Calculated properties

[r2SCAN+rVV10] Pb2AuBr3F2 (Cmcm): cell volume per atom = 24 A^3/atom